Calculated properties

crystal & system & functional & remark & result \\
\hline
amorphous SiO₂ surface bearing 4.1 OH groups per nm² & reaction [C6H4N3]* + Ru(tmm)(CO)3 → [C6H4N3]Ru(tmm)(CO)2* + CO (Ru(tmm)(CO)3 = tricarbonyl(trimethylenemethane)ruthenium) at a full inhibitor layer of benzotriazole (bound by benzotriazole + OH* → C6H4N3* + H2O; 2.1 per nm²), supercell area of 1.45 nm² & optB88-vdW//r²SCAN+rVV10 & not checked against measurements; from a constrained structure, not a true saddle; one patch of a glass that a learned potential made; the slab has a lower form; the true top may be higher & apparent barrier (transition state vs. separated reactants) 0.15 eV; E_TS − E_IS, with the adsorbed state as initial state (IS) 1.20 eV \\
clean W(110) & reaction Ta(NMe2)5 → Ta(NMe2)4* + NMe2* (Ta(NMe2)5 = pentakis(dimethylamido)tantalum) at a full inhibitor layer of acetic acid (bound by AcOH → C2H3O2* + ½ H2; 7.4 per nm²), supercell area of 1.48 nm² & rev-vdW-DF2//r²SCAN+rVV10 & not checked against measurements; a surface atom is drawn up, over an unknown barrier; from a constrained structure, not a true saddle; the inhibitors move aside, over an unknown barrier & apparent barrier (transition state vs. separated reactants) 7.13 eV; E_TS − E_IS, with the adsorbed state as initial state (IS) 7.67 eV; increase in TS energy caused by the inhibitor, relative to the uninhibited surface, each at its best site 9.16 eV \\
clean Ru(0001) & reaction [C2H5S]* + HfCp(NMe2)3 → NMe2* + [C2H5S]Hf(C5H5)(NMe2)2 (HfCp(NMe2)3 = (cyclopentadienyl)tris(dimethylamido)hafnium) at a full inhibitor layer of diethyl sulfide (bound by Et2S → C2H5S* + C2H5*; 2.5 per nm²), supercell area of 1.57 nm² & rev-vdW-DF2//r²SCAN+rVV10 & not checked against measurements & apparent barrier (transition state vs. separated reactants) 2.34 eV; E_TS − E_IS, with the adsorbed state as initial state (IS) 3.11 eV; ΔE_rxn (separated reactants → adsorbed products) 1.33 eV; net reaction energy with reactants and products at infinite separation 2.07 eV \\
NH₂/NH-terminated amorphous Si₃N₄ (4.3 NH₂/nm², 4.3 NH/nm²) & reaction N-H* + Mo(MeCp)(CO)2(NO) → N-Mo(CO)2(NO)* + MeCpH (Mo(MeCp)(CO)2(NO) = dicarbonyl(methylcyclopentadienyl)(nitrosyl)molybdenum) at a full inhibitor layer of acetylacetone (enol) (bound by Hacac + NH2* → C5H7O2* + NH3; 3.4 per nm²), less one molecule per cell,, supercell area of 1.16 nm² & rev-vdW-DF2//r²SCAN+rVV10 & not checked against measurements; an unconfirmed saddle; its edge-sharing tetrahedra may be unusually reactive; one patch of a glass that a learned potential made; the slab has a lower form & apparent barrier (transition state vs. separated reactants) 1.93 eV; E_TS − E_IS, with the adsorbed state as initial state (IS) 2.66 eV; increase in TS energy caused by the inhibitor, relative to the uninhibited surface, each at its best site 1.20 eV \\